Simulation summary

InGa2TeSe2, sheet, +3% uniaxial strain in its plane, at right angles to a shortest lattice vector, other dimensions held; HSE06@PBE (remark: doubtful); IP 5.7 eV
ordered In0.75Ga0.25Te, 2D sheet, uniaxial strain of +1.5% parallel to the shortest primitive vector; rSCAN; IP 5.7 eV
Sb4SSeTe4, sheet; HSE06@PBE (remark: doubtful); IP 5.1 eV
ordered GeSe0.5Te0.5, 2D sheet, uniaxial strain of -1.5% parallel to the shortest primitive vector; GGA-PBEsol (remark: doubtful); IP 4.1 eV
GeSe6Sn2, 2D sheet, biaxial strain ε∥ = +1%; r2SCAN+SOC; IP 6.3 eV
HfS2, sheet; LDA; IP 6.4 eV
ScGeBiTe4, sheet, +0.75% biaxial strain in its plane; HSE (remark: doubtful); IP 6.2 eV
aluminum monoselenide, 2D sheet, biaxial strain ε∥ = +2%; GGA-PBEsol; IP 5.8 eV